DFT results

We ran HSE on spinel MgGa2O4 (space group Fd-3m) and found that its density is 5.222 g/cm³, its mean distance to the nearest neighbour is 1.976 Å, its lattice constant a is 8.337 Å and its mean distance from Ga to its 6 nearest neighbours is 1.994 Å. As measured, MgGa2O4 (Fd-3m) has a density of 5.298 g/cm³ (spinel, X-ray density) and a = 8.279 Å (spinel).
When Zn2CdHgS3Se (space group Pm) (-2.4% isotropic strain within the (001) plane) is calculated with RS-DDH, the calculated smallest direct gap is 1.620 eV.
We ran WC on La2YO3 (space group P-3m1) and found that its formation energy is -3.0 eV/atom.
When BSi2As (space group I-42d) is calculated with r²SCAN (remark: doubtful: the gap is so narrow that the bands may be inverted), the mean electron effective mass is 0.29 m_e.